Calculated properties

At the PBEsol on r2SCAN+rVV10 geometries level, a free-standing (101) film of 8 cation layers cut from polar orthorhombic (Pca21) HfO2 (polar axis c, with 3 × (O replaced by 2 F) on each face per 36 Å² cell) (remark: not checked against measurements; includes the effect of the field from its faces' net charge; it may have no barrier to the lower form; only metastable) shows an excess energy per surface area (mean of both faces, relative to the crystal and free HF and H2O at 0 K) of -0.721 J/m² and an energy relative to the bulk monoclinic (P21/c) phase and free HF and H2O at 0 K of -144.8 meV per cation. According to rev-vdW-DF2, an ordered monolayer of the carboxylic acid C19H38O2 (R-COOH → RCOO* + ½ H2, R = octadecyl) on bare Cu(110) (3.72 molecules per nm², 1 per cell) (remark: not checked against measurements; a thicker slab binds a little more weakly) has a reaction energy per molecule (from the uncoated surface and the gas, negative if favourable) of -2.59 eV and a reaction energy per area (from the uncoated surface and the gas, negative if favourable) of -9.6 eV/nm².